Compound, Symmetry, Case, Theory, Formation energy [eV per atom]
rhombohedral CsIF2, No. 166, -, HSE06, -2.0
orthorhombic Y4SnPTe2, No. 74, "C2/m ordered phase, 62% dissimilar pairs", r2SCAN, -1.5